DFT results

CoCuF$_6$ [P2$_1$/c] by r2SCAN+U => formation energy -1.90 eV/atom
MgP$_2$Sr$_2$ [Ibam] by HSE06 => formation energy -1.13 eV/atom